First-principles data

strontium nickelate [No. 186] was studied in r2SCAN+U shifted to the HSE06 gap, where its refractive index at 589 nm (E ⊥ c) equals 2.44 and its refractive index n_c at 589 nm equals 2.75.

Within r2SCAN+rVV10 shifted to the HSE06 gap, MnCs₂S₂ [No. 72] is found to have a refractive index along the a axis at 589 nm of 2.03, an index of refraction for b-polarized light (589 nm) of 2.02 and a refractive index n_c at 589 nm of 2.15.

MoMn₂CaRa₄O₁₂ [No. 160] was studied in r2SCAN+U shifted to the HSE06 gap, where its refractive index at 589 nm (E ⊥ c) equals 2.18 and its refractive index n_c at 589 nm equals 2.27.

CsYP2Se7 [C2] was studied in r2SCAN+rVV10 shifted to the HSE06 gap, where its refractive index n_c at 589 nm equals 2.53, its index of refraction for b-polarized light (589 nm) equals 2.57 and its n(589 nm) for E ⊥ bc equals 2.68.

Within r2SCAN+rVV10 shifted to the HSE06 gap, ammineite (CuN₂H₆Cl₂) is found to have a refractive index along the a axis at 589 nm of 1.74, an index of refraction for b-polarized light (589 nm) of 1.90 and a refractive index n_c at 589 nm of 1.74.

Within r2SCAN+rVV10 shifted to the HSE06 gap, Y₂TbK₃S₆ [No. 12] is found to have a RI (λ = 589 nm, ⊥ ab plane) of 2.16, an index of refraction for b-polarized light (589 nm) of 2.28 and a refractive index along the a axis at 589 nm of 2.28.

tetraphosphorus hexasulfide [No. 11] was studied in r2SCAN+rVV10 shifted to the HSE06 gap, where its 589 nm refractive index for polarization 22° off the c-axis equals 2.35, its refractive index n at 22° from [100] (λ = 589 nm) equals 2.66 and its index of refraction for b-polarized light (589 nm) equals 2.77.

In₂Ca₃As₄ [No. 58] was studied in r2SCAN+rVV10 shifted to the HSE06 gap, where its refractive index along the a axis at 589 nm equals 3.55, its index of refraction for b-polarized light (589 nm) equals 3.86 and its refractive index n_c at 589 nm equals 3.71.

Within r2SCAN+U+rVV10 shifted to the HSE06 gap, cesium hexachlorotungstate(V) [No. 15] is found to have a 589 nm refractive index for polarization 3° off the c-axis of 2.29, an index of refraction for b-polarized light (589 nm) of 2.33 and a refractive index at 589 nm nearly parallel to a* of 2.37.

Sm₂LaK₃S₆ [No. 12] was studied in r2SCAN+rVV10 shifted to the HSE06 gap, where its RI (λ = 589 nm, ⊥ ab plane) equals 2.17, its refractive index along the a axis at 589 nm equals 2.31 and its index of refraction for b-polarized light (589 nm) equals 2.31.

Within r2SCAN+rVV10 shifted to the HSE06 gap, C₁₀H₈N₁₄O₁₀ [No. 2] is found to have a refractive index n at 24° from [100] (λ = 589 nm) of 1.69, a refractive index n at 9° from [010] (λ = 589 nm) of 1.99 and a 589 nm refractive index for polarization 33° off the c-axis of 2.07.

Within r2SCAN+rVV10 shifted to the HSE06 gap, PuIn₂KBr₆ [No. 146] is found to have a refractive index at 589 nm (E ⊥ c) of 1.93 and a refractive index n_c at 589 nm of 1.90.

HoLaTl₂S₄ [No. 10] was studied in r2SCAN+rVV10 shifted to the HSE06 gap, where its index of refraction for b-polarized light (589 nm) equals 2.73, its refractive index along the a axis at 589 nm equals 2.74 and its RI (λ = 589 nm, ⊥ ab plane) equals 2.80.

BaLiRbF₄ [No. 63] was studied in r2SCAN shifted to the HSE06 gap, where its refractive index along the a axis at 589 nm equals 1.51, its index of refraction for b-polarized light (589 nm) equals 1.52 and its refractive index n_c at 589 nm equals 1.51.

Sn₄OS₃ [No. 31] was studied in r2SCAN+rVV10 shifted to the HSE06 gap, where its refractive index along the a axis at 589 nm equals 4.33, its index of refraction for b-polarized light (589 nm) equals 3.90 and its refractive index n_c at 589 nm equals 3.69.

Rb6OTe2 [P-3m1] was studied in r2SCAN+rVV10 shifted to the HSE06 gap, where its refractive index at 589 nm (E ⊥ c) equals 2.05 and its refractive index n_c at 589 nm equals 2.09.

TlBiMnBr6 [P-31c] was studied in r2SCAN+U+rVV10 shifted to the HSE06 gap, where its refractive index at 589 nm (E ⊥ c) equals 2.24 and its refractive index n_c at 589 nm equals 2.20.

Within r2SCAN shifted to the HSE06 gap, Nb₂O₁₃Se₄ [No. 7] is found to have an index of refraction for b-polarized light (589 nm) of 2.05, a n(589 nm) nearly ⊥ ab of 2.11 and a refractive index n at 6° from [100] (λ = 589 nm) of 2.16.

Rb2GdTmO4 [P-3m1] was studied in r2SCAN shifted to the HSE06 gap, where its refractive index at 589 nm (E ⊥ c) equals 1.89 and its refractive index n_c at 589 nm equals 1.83.

CuBa₂F₆ [No. 139] was studied in r2SCAN shifted to the HSE06 gap, where its refractive index at 589 nm (E ⊥ c) equals 1.60 and its refractive index n_c at 589 nm equals 1.56.

RbGeCl₅ [No. 44] was studied in r2SCAN+rVV10 shifted to the HSE06 gap, where its refractive index along the a axis at 589 nm equals 1.71, its index of refraction for b-polarized light (589 nm) equals 1.64 and its refractive index n_c at 589 nm equals 1.66.

C10H10O2S2 [C2/c] was studied in r2SCAN+rVV10 shifted to the HSE06 gap, where its RI (λ = 589 nm, ⊥ ab plane) equals 1.71, its index of refraction for b-polarized light (589 nm) equals 1.81 and its refractive index along the a axis at 589 nm equals 2.01.

Within r2SCAN+U+rVV10 shifted to the HSE06 gap, VLiRbCl₆ [No. 149] is found to have a refractive index at 589 nm (E ⊥ c) of 1.94 and a refractive index n_c at 589 nm of 1.90.

lithium triniobate [No. 14] was studied in r2SCAN shifted to the HSE06 gap, where its refractive index n at 35° from [100] (λ = 589 nm) equals 2.23, its index of refraction for b-polarized light (589 nm) equals 2.33 and its 589 nm refractive index for polarization 18° off the c-axis equals 2.34.

Within r2SCAN shifted to the HSE06 gap, BaB₂TeO₆ [No. 148] is found to have a refractive index at 589 nm (E ⊥ c) of 2.09 and a refractive index n_c at 589 nm of 1.94.

BaAcGaS4 [P21/m] was studied in r2SCAN+rVV10 shifted to the HSE06 gap, where its index of refraction for b-polarized light (589 nm) equals 2.35, its refractive index n at 44° from [100] (λ = 589 nm) equals 2.36 and its 589 nm refractive index for polarization 26° off the c-axis equals 2.41.

Within r2SCAN shifted to the HSE06 gap, Ca2HfZrN4 [P2/m] is found to have a RI (λ = 589 nm, ⊥ ab plane) of 3.24, a refractive index along the a axis at 589 nm of 3.43 and an index of refraction for b-polarized light (589 nm) of 3.43.

vanadium tetrafluoride [No. 65] was studied in r2SCAN+U+rVV10 shifted to the HSE06 gap, where its refractive index along the a axis at 589 nm equals 1.52, its index of refraction for b-polarized light (589 nm) equals 1.89 and its refractive index n_c at 589 nm equals 1.65.

Within r2SCAN+rVV10 shifted to the HSE06 gap, UY₂NaS₆ [No. 146] is found to have a refractive index at 589 nm (E ⊥ c) of 2.42 and a refractive index n_c at 589 nm of 2.41.

Within r2SCAN+rVV10 shifted to the HSE06 gap, C6H10N6O4 [P-1] is found to have a refractive index n at 35° from [010] (λ = 589 nm) of 1.46, a 589 nm refractive index for polarization 50° off the c-axis of 1.83 and a 589 nm refractive index for polarization 44° off the c-axis of 1.88.

Within r2SCAN+rVV10 shifted to the HSE06 gap, Te2SO7 [Pmn21] is found to have a refractive index along the a axis at 589 nm of 2.08, an index of refraction for b-polarized light (589 nm) of 2.06 and a refractive index n_c at 589 nm of 2.08.

Within r2SCAN shifted to the HSE06 gap, Zn₂Mg₂As₃ [No. 12] is found to have an index of refraction for b-polarized light (589 nm) of 3.73, a refractive index n at 10° from [100] (λ = 589 nm) of 4.16 and a n(589 nm) nearly ⊥ ab of 4.42.